DFT results

* V_O near the SiO2/Si(001) interface, model 2, 5.0 Å into the amorphous SiO2 from interface 1, total charge 0, reaction: Si-Si + H2O → Si-OH + H-Si: r2SCAN (remark: one path at one site in one model; may include a change elsewhere in the stack; only H's modes are counted, with one too many at the saddle; not checked against measurements) zero-point energy of the transition state minus that of the reactant state, with hydrogen -0.062 eV, zero-point energy contribution to the forward reaction barrier for deuterium -0.044 eV, zero-point contribution to the barrier of the back reaction with hydrogen -0.007 eV, zero-point energy correction to the reverse barrier for deuterium -0.005 eV, ZPE correction to ΔE_rxn with ordinary hydrogen (protium) -0.055 eV, ZPE correction to the reaction energy (D) -0.039 eV